{"formula": "Y4Ge2N", "sg": "I4/mmm", "case": "Sn substituting for Ge, 1 in 10", "xc": "TM", "remark": "doubtful: it includes the strain energy of another functional's geometry", "substitution energy [eV]": 0.03}
{"formula": "triclinic antimony phosphide", "sg": "P-1", "case": "two-dimensional crystal, 1 ML", "xc": "HSE06+D3(BJ)", "remark": "doubtful", "workfunction [eV]": 4.53}
{"formula": "monoclinic Be2HgZn3S6", "sg": "C2", "xc": "HSE06", "computed energy band gap [eV]": 3.14}
{"formula": "rhombohedral barium nitride hydride", "sg": "R3m", "case": "substitutional phosphorus on the nitrogen site (P_N), on 1 of 7 sublattice sites", "xc": "HSE06", "computed max. energy gap near E_F [eV]": 2.278, "computed E_gap (HOMO-LUMO) [eV]": 2.278}
{"formula": "monoclinic ZrSn4S2Se8", "sg": "Cm", "xc": "SevenNet-0+D3(BJ) (machine-learned potential)", "E_form [eV per atom]": -0.62}
{"formula": "triclinic La13Zn2", "sg": "P-1", "case": "substitutional gallium on the zinc site (Ga_Zn), on 1 of 4 sublattice sites", "xc": "r2SCAN", "average DOS within approximately ±0.4 eV of the Fermi level [states/eV per atom]": 1.325}
{"formula": "monoclinic SrYAuSe3", "sg": "P2_1/m", "xc": "PBEsol", "remark": "doubtful: the gap is so narrow that the bands may be inverted", "directional harmonic mean hole mass ⟨1/m_h*⟩⁻¹ [m_0]": 0.285}
{"formula": "monoclinic W2Ru3Ir3", "sg": "Pm", "case": "neutral iridium monovacancy (V_Ir) (site 2 of 3), 32 atoms per supercell, pure elements as reference", "xc": "r2SCAN+D3(BJ)-ATM", "remark": "doubtful: it includes the strain energy of another functional's geometry", "ΔE_f [eV]": 3.80}
{"formula": "cubic Sr2Rh (110)", "sg": "Fm-3m", "case": "slab thickness = 10.2 Å", "xc": "HSE06", "computed energy band gap [eV]": 0.00}
{"formula": "cubic Sc2RuIr (110)", "sg": "Fm-3m", "case": "slab thickness = 9.0 Å", "xc": "TM", "workfunction [eV]": 4.24}
{"formula": "K2HgSiTe4", "sg": "I-42m", "xc": "HSE06", "computed max. energy gap near E_F [eV]": 1.590, "computed E_gap (HOMO-LUMO) [eV]": 1.590}
{"formula": "double perovskite Sr2AlTaO6", "sg": "Fm-3m", "case": "Pt substituting for Al, 1 in 4", "xc": "LDA", "remark": "doubtful", "total spin magnetic moment of the cell [μB]": 0.407, "largest single-site spin moment (m_max) [μB]": 0.231}
{"formula": "rhombohedral Sc4Ag2ZnGa (11-20)", "sg": "R-3m", "case": "slab thickness = 4.7 Å", "xc": "r2SCAN", "average DOS within approximately ±0.2 eV of the Fermi level [states/eV per atom]": 1.049}
{"formula": "Ni6Co2Cu3Al", "sg": "Immm", "xc": "r2SCAN", "average DOS within approximately ±0.4 eV of the Fermi level [states/eV per atom]": 0.764, "degree of spin polarisation around E_F [%]": -57.26, "largest single-site spin moment (m_max) [μB]": 1.932}
{"formula": "monoclinic Au4Ag2Cd2Sn", "sg": "C2/m", "xc": "r2SCAN", "remark": "doubtful: the cell and its end members may not have kept one structure", "Au4Ag2Cd3–Au4Ag2Sn3 mixing energy (C2/m endmembers as reference) [meV per atom]": 6.179}
{"formula": "triclinic InGa2B2N5", "sg": "P1", "xc": "MS0", "remark": "doubtful: it includes the strain energy of another functional's geometry", "InGa4N5–InB4N5 mixing energy (Cm endmembers as reference) [meV per atom]": 99.84}
{"formula": "monoclinic Ge9C (010)", "sg": "Cm", "case": "slab thickness = 7.7 Å", "xc": "HSE03", "computed energy band gap [eV]": 0.34}
{"formula": "tetragonal CdSn4Te5 (110)", "sg": "I4", "case": "slab thickness = 7.0 Å", "xc": "PBEsol", "E_vac − E_CBM [eV]": 3.83}
{"formula": "rhombohedral KScSeTe", "sg": "R3m", "xc": "MS2", "directional harmonic mean hole mass ⟨1/m_h*⟩⁻¹ [m_0]": 0.368}
{"formula": "tetragonal Au5CuBi4", "sg": "I4", "xc": "PBEsol", "lowest zone-center optical phonon frequency (negative if imaginary) [cm⁻¹]": 37.35}
{"formula": "InAlS3", "sg": "C2/m", "xc": "HISS+SOC", "computed lowest direct band-gap energy E_dir [eV]": 3.125, "directional harmonic mean hole mass ⟨1/m_h*⟩⁻¹ [m_0]": 3.180}
{"formula": "In8As7Sb", "sg": "R3", "case": "neutral As-on-In antisite (site 1 of 4), 32-atom cell", "xc": "HSE06", "computed max. energy gap near E_F [eV]": 0.420, "computed E_gap (HOMO-LUMO) [eV]": 0.420}
{"formula": "rhombohedral Sn3Se4", "sg": "R-3m", "case": "two-dimensional crystal, 2-layer", "xc": "LDA", "workfunction [eV]": 5.22}
{"formula": "trigonal TiV3C2P2 (11-20)", "sg": "P3m1", "case": "slab thickness = 6.1 Å", "xc": "HSE06", "remark": "doubtful: it includes the strain energy of another functional's geometry", "surface energy σ [J/m2]": 2.71}